Computed values

According to HSE06 on r2SCAN geometries, an O atom (bonded to 2 In, 1 Ga and 1 Zn; to 1 In, 1 Ga and 1 Zn without the defect; 3.80 Å from the defect) at interstitial H (charge -1; as H on metal; nearest metals Zn at 1.6 Å, Zn at 1.8 Å, In at 2.7 Å, Zn at 3.2 Å and Zn at 3.6 Å) in amorphous InGaZnO4 cooled from the melt at 270 K/ps (remark: such values missed their lab check; a learned potential made the glass; the structure isn't a minimum in HSE06; usually not the lowest form at this charge) has a C_Q (e²qQ/h) of ¹⁷O of 3.38 MHz.